diamond cubic silicon [#227], chromium-indium pair (Cr_i–In_Si), charge 0, spin 5/2, about C3v symmetry; DD-PBE0 on HSE06 geometries; total net spin on chromium atoms: 3.73 electrons; total net spin on indium atoms: 0.06 electrons; total net spin on silicon atoms: 1.21 electrons
Sb2Te3 (antimony telluride), Sb recoil, tetradymite structure, bonded to 6 Te, 140-atom cell at 0 K, at r2SCAN+rVV10's lattice, kicked along [-0.84 1 -0.16 -0.28], 14° from pointing at a bonded neighbour, on a line that passes 0.8 Å from the Te atom 3.1 Å ahead, one trajectory after a recoil of 10.9 eV; r²SCAN (remark: not checked against measurements); stored defect energy after relaxation: 1.11 eV